1. GaGe₂SbTe₅ [P3m1]: r²SCAN (remark: doubtful: it includes the strain energy of another functional's geometry) enthalpy of formation -0.09 eV per atom
2. HfTi2NbSi8 [Pm]: PET-OMAD-S (machine-learned potential) enthalpy of formation -0.63 eV per atom
3. Ga₂In₂Se₃Te [P3m1]: PBE+D3 (remark: doubtful: it includes the strain energy of another functional's geometry) enthalpy of formation -0.48 eV per atom
4. Co₇Ge₆Ti₄ [Im3̄m]: LAK (remark: doubtful: it includes the strain energy of another functional's geometry) enthalpy of formation -0.24 eV per atom